When La2PoTe (P4/mmm) is calculated with RPA@r2SCAN, the alloy formation enthalpy from the Fm-3m parent compounds LaPo and LaTe is 8.366 meV per atom. We ran AM05+SOC on La4PoTe3 (Pm-3m, No. 221) (remark: doubtful: it includes the strain energy of another functional's geometry) and found that its alloy formation enthalpy from the Fm-3m parent compounds LaPo and LaTe is 6.682 meV per atom.